With derived from HSE06, and from the study of doping limits (r2SCAN, against HSE06's band edges), we obtain for orthorhombic Zn4PS2Br (#31) a doping-limit window width of 0.63 eV.
Calculations on monoclinic Sm2CdPdO6 (#14) with derived from HSE06, and from the study of doping limits (r2SCAN, against HSE06's band edges) yield a doping-limit window width of 0.96 eV.